Computed values

Zr<sub>3</sub>Rh in Pm-3n; r2SCAN+SOC; average DOS within approximately ±0.2 eV of the Fermi level 1.258 states/eV per atom
Hf2SiPTe2 in No. 115; LDA (VWN); average DOS within approximately ±0.2 eV of the Fermi level 0.237 states/eV per atom
AlPtNiZn in I-4m2; rSCAN; average DOS within approximately ±0.2 eV of the Fermi level 0.308 states/eV per atom; average Fermi velocity 7.770 10⁵ m/s
LaIrAs in I41md, +2% biaxial strain in the (100) plane; MN15-L; average DOS within approximately ±0.2 eV of the Fermi level 0.516 states/eV per atom